Formula; Case; Theory; Remark; Activation energy with respect to the adsorbed reactant [eV]; Relative energy of the transition state (zero = separated reactants) [eV]; Reverse activation energy from the adsorbed products [eV]
a-InGaZnO₄ with 6.9 OH/nm²; "reaction O-Ta(NtBu)(NEt2)2* + H2O → O-Ta(NtBu)(NEt2)(OH)* + HNEt2 (co-reactant's ligand exchange; following O-H* + Ta(NtBu)(NEt2)3 → O-Ta(NtBu)(NEt2)2* + HNEt2; the grafted Ta is bonded to two O of the surface), slab model with a 1.16 nm² lateral cell"; rev-vdW-DF2//r²SCAN+rVV10; "r2SCAN+rVV10 missed its lab check on barriers; a higher saddle may lie on the way; one patch of a glass that a learned potential made; the reference surface relaxed to a lower form"; 0.82; -0.08; 0.63